Computed values

Formula	Space group	Functional	Electronic DOS at the Fermi energy [per eV per atom]
platinum diarsenide	Pnnm	r²SCAN	0.088
Sr2Au4In5	Immm	r²SCAN	0.36
Ba2GeIr3O12	R-3m	r²SCAN	0.093
CoSn4	P3_121	r²SCAN	0.34
Y6PN2S3	C2/m	r²SCAN	0.28
BaPtIn2	Cmcm	r²SCAN	0.41
SrAu2Ge2	P4/nmm	r²SCAN	0.35
Co5Zn2GeB2	P4/mbm	r²SCAN	0.21
Sr2Ag4ZnIn3	P-4m2	r²SCAN	0.56
La8AgIn2	Immm	r²SCAN	1.07
Ag2GaBi	R-3m	r²SCAN	0.35
La2Co3RhAs4	P-4m2	r²SCAN	0.44
ErRuGe	Pnma	r²SCAN	0.75
La2ScNi3Ge4	P-4m2	r²SCAN	0.50
BaCoAl6	P4/mmm	r²SCAN	0.44
D0c Pt3Al	-	r²SCAN	0.48
Ba2CuGeSi2	Fmmm	r²SCAN	0.16
CrMn4Ga	C2/m	r²SCAN	0.49
Ti2Ta4Ga3C3	C2/c	r²SCAN	0.29
Rh8In	I4/mmm	r²SCAN	1.38
Y5Ni2Pd	I4/mcm	r²SCAN	0.90
CaPt2Sb2	P2_1/m	r²SCAN	0.36
Ba3AgIn3	C2/m	r²SCAN	0.98
La6AgAl2	Immm	r²SCAN	1.05